DFT results

- CuHfTaS5 in P21/m: r2SCAN+rVV10 energy separation between the highest and second-highest valence bands at the VBM k-point 0.27 eV, smallest vertical gap to the next band up among states near the conduction band edge 0.06 eV, smallest energy separation to the next band among states near the valence band maximum 0.14 eV, in-plane m*h,min 0.50 m₀, in-plane m*h,max/m*h,min 3.3
- Sc5Al3O12 in Ia-3d: HSE06 computed VBM–CBM gap 5.56 eV
- CaNb2O4 in Pbcm, gap: HSE06: the Bethe-Salpeter equation (on r2SCAN's bands) S1 exciton binding energy (BSE) 0.208 eV, first bright exciton energy above S1 89 meV, offset above S1 of the lowest singlet exciton that is not optically dark 89 meV
- Nd4TaNb3O16 in P2: r2SCAN fraction of the positive contribution to thermal expansion canceled by modes with negative Grüneisen parameters at 300 K (r2SCAN) 0.0 %